{"formula": "Hf1 S2 Se2 Zr1", "sg": "P-3m1", "case": "+3% axial strain along [1-100] at fixed cross-section", "xc": "MACE-MPA-0+D3(BJ) (machine-learned potential)", "energy relative to the unstrained cell [meV/atom]": 7.824, "uniaxial stress, positive in tension [GPa]": 3.439}
{"formula": "ferroelectric LiTaO3", "sg": "R3c", "case": "-3% biaxial strain in the (0001) plane", "xc": "DFT (PBEsol)", "energy relative to the unstrained cell [meV/atom]": 15.47, "mean in-plane stress, positive in tension [GPa]": -7.755}
{"formula": "fluorite-type BaCl2", "case": "+1.5% axial strain along [001] at fixed cross-section", "xc": "GLLB-SC", "calculated smallest direct gap [eV]": 9.682}
{"formula": "FePI", "sg": "Pmn21", "case": "-1% uniaxial strain along [010]", "xc": "MACE-MPA-0 (machine-learned potential)", "remark": "doubtful: it relaxed to a cell whose proportions differ from the given one's by over 8%", "energy relative to the unstrained cell [meV/atom]": 0.461, "uniaxial stress, positive in tension [GPa]": -0.761}
{"formula": "O6 Pb2 Ti1 Zr1", "sg": "P4mm", "case": "(001) plane strained biaxially by -0.8%", "xc": "DFT (PBEsol)", "strain normal to the (001) plane [%]": 1.457}
{"formula": "As2 Hg1 Na4", "sg": "R-3m", "xc": "WC", "elastic constant C13 [GPa]": 9.18, "elastic constant C33 [GPa]": 61.57, "elastic constant C44 [GPa]": 5.30, "Poisson's ratio (Hill average)": 0.287, "longitudinal speed of sound in a polycrystal [km/s]": 3.165, "transverse speed of sound in a polycrystal [km/s]": 1.731}
{"formula": "Nb2 P3 Ta1", "sg": "C2/m", "xc": "PET-OMat-S (machine-learned potential)", "remark": "without LO-TO splitting", "top optical phonon [cm⁻¹]": 399}
{"formula": "Cd1 Li1 Pd1 Sn1", "sg": "F-43m", "xc": "DFT (PBEsol)", "remark": "without LO-TO splitting", "top optical phonon [cm⁻¹]": 312}
{"formula": "hexagonal NiTe", "case": "-2% axial strain in the [0001] direction", "xc": "DFT-LDA", "density of states within about 0.2 eV of the Fermi level [states/eV per atom]": 0.600, "energy relative to the unstrained cell [meV/atom]": 2.994, "uniaxial stress, positive in tension [GPa]": -2.758}
{"formula": "Mg1 O4 Sn3", "sg": "Pm", "case": "under an applied pressure of 2 GPa", "xc": "DFT (PBE)", "hole mass (harmonic mean over directions) [m_e]": 1.713}
{"formula": "Br2 Cr2 O1 Se1", "sg": "Pmm2", "case": "using the Cr2OSBr2 cell parameters", "xc": "DFT (PBEsol)", "net moment [μB per atom]": 1.00}
{"formula": "Al4 As3 P1", "sg": "R3m", "xc": "DFT (PBE)", "bulk modulus [GPa]": 71}
{"formula": "ZrSi3O8", "sg": "P3", "case": "+1.6% uniaxial strain along [0001], other dimensions held", "xc": "HSE06@PBE", "calculated smallest direct gap [eV]": 6.711}
{"formula": "Co1 Mn2 Ni1 Sb2", "sg": "R3m", "xc": "DFT (PBE)", "volume [Å³ per atom]": 16.7}
{"formula": "Ge4 Si7 Sn1", "sg": "Cm", "xc": "DFT (PBE)", "remark": "doubtful: the gap is so narrow that the bands may be inverted", "mean electron mass [electron masses]": 0.41}
{"formula": "wurtzite AlSb", "case": "(0001) plane strained biaxially by +1.6%", "xc": "DFT (PBEsol)", "lattice constant a [Å]": 4.419, "lattice constant c [Å]": 7.103, "density [g/cm³]": 4.111, "mean distance to the nearest neighbour [Å]": 2.683, "shortest distance from Sb to its first shell of neighbours [Å]": 2.683, "longest distance from Sb to its first shell of neighbours [Å]": 2.695, "measured": "unstrained AlSb (zinc blende, F-43m): density 4.24 g/cm³"}